Computed values

Sr2Cu2Zn (space group C2/m)
functional: LDA
average volume per atom: 21.7 Å³ per atom

NiAu3 (space group P4/mmm), gold-site silver (Ag(Au)) (next to 12 Au), 1 in 24
functional: LDA
near-Fermi-level density of states (DOS, window half-width ≈ 0.4 eV): 0.930 states/eV per atom

Co4PtAl5 (space group P4/mmm)
functional: PBEsol+DMFT
largest persistent d-electron local moment in the paramagnet: 0.150 Bohr magnetons
maximum instantaneous local moment of a d shell: 1.318 Bohr magnetons
quasiparticle mass renormalisation: 1.329

ScZn2BiO6 (space group R3), Au substituting for Zn (site 2 of 2), 1 in 8
functional: HSE06
calculated HOMO-LUMO energy gap ΔEHL: 1.432 eV
cell spin magnetic moment: 1 Bohr magnetons
largest single-site spin moment (m_max): 0.567 Bohr magnetons

Y2SiS (space group I41/amd), neutral interstitial sulfur (S(i)), 32-atom cell, from the pure elements
functional: HSE06
remark: doubtful: it includes the strain energy of another functional's geometry
E_f: 0.40 eV

Al3B5N5P3 (space group Cm), neutral missing boron atom (V(B)) (site 1 of 5), 32-atom cell
functional: vdW-DF-cx
remark: doubtful: the cell, or its vacuum, may be too small for this result
cell spin magnetic moment: 0.499 Bohr magnetons
largest single-site spin moment (m_max): 0.120 Bohr magnetons

MgZr2As2 (space group P4/mbm), W substituting for Zr, 1 in 12
functional: r2SCAN-L
remark: doubtful: it includes the strain energy of another functional's geometry
substitutional energy: 3.39 eV

Mg2ZnCoF8 (space group P-1)
functional: LDA
remark: doubtful: it includes the strain energy of another functional's geometry
energy relative to the composition-weighted average of Mg3CoF8 and Zn3CoF8 in their C2/m forms: 0.408 meV per atom

cubic titanium disulfide (space group Fd-3m), titanium-site phosphorus (P(Ti)), 1 in 16
functional: vdW-DF2
remark: doubtful: it includes the strain energy of another functional's geometry
substitutional energy: 4.90 eV

InGa6AlN8 (space group P-4m2), neutral aluminum-on-gallium antisite (Al(Ga)) (site 1 of 2), 32-atom cell, from the pure elements
functional: PET-OMat-S (machine-learned potential)
E_f: -1.83 eV

Al6C3N2 (space group R-3m), W substituting for Al (next to 1 N), 1 in 24
functional: r2SCAN
lattice parameter a: 3.271 angstrom
cell length c: 40.13 angstrom
average distance from the impurity site to its closest neighbour: 1.881 angstrom
ΔV/V (per-atom volumes): 0.615 %

osbornite (titanium nitride), titanium-site chromium (Cr(Ti)), 1 in 16
functional: r2SCAN
substitutional energy: 2.50 eV